When an O vacancy near the interface of orthorhombic Hf0.5Zr0.5O2(100) on amorphous SiO2 (4.6 Å deep in the a-SiO2 layer measured from interface 2, bonded to 2 Si) is calculated with r2SCAN (remark: one site in one model; shallow levels aren't counted), the thermodynamically stable charge state at EF = E_VBM of orthorhombic Hf0.5Zr0.5O2 is 2 e and the equilibrium defect charge state for EF at the orthorhombic Hf0.5Zr0.5O2 CBM is 0.00 e.